{"formula": "amorphous Ga-Zn oxide (Ga:Zn = 2:1)", "case": "Ga atom (bonded to 4 O; 3.99 Å from the defect) at an O vacancy holding one H (charge +1; as H on metal; the missing O was bonded to 2 Ga and 1 Zn; nearest metals Ga at 1.7 Å, Zn at 3.0 Å, Ga at 3.0 Å, Ga at 3.2 Å and Ga at 3.5 Å)", "xc": "LAK on r2SCAN geometries", "remark": "such values missed their lab check; a learned potential made the glass; includes a lasting rearrangement of the glass", "⁷¹Ga quadrupolar coupling constant C_Q [MHz]": 11.5}
{"formula": "amorphous gallium-zinc oxide (5:1 Ga:Zn)", "case": "Ga atom (bonded to 5 O; 3.30 Å from the defect) at an O vacancy holding one H (charge +1; as H on metal; the missing O was bonded to 3 Ga; nearest metals Ga at 1.7 Å, Ga at 2.3 Å, Ga at 2.5 Å, Ga at 2.9 Å and Ga at 3.3 Å)", "xc": "LAK on r2SCAN geometries", "remark": "such values missed their lab check; a learned potential made the glass", "⁷¹Ga quadrupolar coupling constant C_Q [MHz]": 20.3}
{"formula": "amorphous-phase Ga2O3", "case": "Ga atom (bonded to 5 O at 1.90 to 2.10 Å), non-defective cell, melt-quench realization 7", "xc": "HSE06 on r2SCAN geometries", "remark": "such values missed their lab check; a learned potential made the glass", "⁷¹Ga quadrupolar coupling constant C_Q [MHz]": 19.4}
{"formula": "amorphous indium-gallium oxide (1:2 In:Ga)", "case": "Ga atom (bonded to 4 O at 1.84 to 1.92 Å), non-defective cell, melt-quench realization 3", "xc": "DFT-r2SCAN", "remark": "such values missed their lab check; a learned potential made the glass", "⁷¹Ga quadrupolar coupling constant C_Q [MHz]": -14.8, "electric-field-gradient (EFG) asymmetry η": 0.67}
{"formula": "amorphous indium-gallium oxide (1:5 In:Ga)", "case": "Ga atom (bonded to 4 O; 3.82 Å from the defect) at an O vacancy holding one H (charge -1; as H on metal; the missing O was bonded to 1 In and 2 Ga; nearest metals Ga at 1.3 Å, Ga at 2.0 Å, In at 2.2 Å, Ga at 3.5 Å and Ga at 3.6 Å)", "xc": "LAK on r2SCAN geometries", "remark": "such values missed their lab check; a learned potential made the glass; metals trap two of the electrons, and in HSE06 such forms are almost never as stable as charge +1", "⁷¹Ga quadrupolar coupling constant C_Q [MHz]": 15.6}